First-principles data

formula  symmetry  system  method  remark  result
CuGaW2O8  P2  -2.4% uniaxial strain along [001]  r²SCAN  -  maximum distance from Cu to its first-shell neighbors 2.253 Å; ⟨ε_⊥⟩ 0.870 %
PdCuSn8  C222  -  GGA-PBE  -  maximum distance from Cu to its first-shell neighbors 2.823 Å
SnFeCu2  Amm2  external pressure of 4 GPa  GGA-PBE  -  maximum distance from Cu to its first-shell neighbors 2.918 Å; dilatation ΔV/V -3.338 %
CaCuOS  Pmmm  at 4.5 GPa  GGA-PBE  -  maximum distance from Cu to its first-shell neighbors 2.186 Å; dilatation ΔV/V -5.784 %
BiMn2CuSe4  Cm  -1% [010] uniaxial strain  GGA-PBEsol  -  maximum distance from Cu to its first-shell neighbors 2.429 Å; ⟨ε_⊥⟩ 0.349 %
Sn2CuAu  Imm2  -1.5% [010] uniaxial strain  GGA-PBEsol  -  maximum distance from Cu to its first-shell neighbors 2.832 Å; ⟨ε_⊥⟩ 0.428 %
CuBaF4  Cmc21  -1% [100] uniaxial strain  GGA-PBEsol  -  maximum distance from Cu to its first-shell neighbors 2.161 Å
Ag2Cu3Al3  C2/m  at 2 GPa  r²SCAN  -  maximum distance from Cu to its first-shell neighbors 3.237 Å; dilatation ΔV/V -1.569 %
Sn2CuAg2Ni3  Pm  +1.5% (010) biaxial strain  GGA-PBEsol  -  maximum distance from Cu to its first-shell neighbors 2.857 Å; relative change in the (010) interplanar spacing -1.429 %
Ag2Cu3NiSn2  Pm  -3.6% biaxial strain in the (001) plane  GGA-PBE  doubtful  maximum distance from Cu to its first-shell neighbors 3.327 Å
Cu8Cs3Se6  C2/m  +0.5% (001) biaxial strain  GGA-PBEsol  -  maximum distance from Cu to its first-shell neighbors 3.015 Å; relative change in the (001) interplanar spacing -0.275 %
CuH4CoO4  P-1  +1.6% [100] uniaxial strain  rVV10  -  maximum distance from Cu to its first-shell neighbors 2.025 Å; ⟨ε_⊥⟩ -0.537 %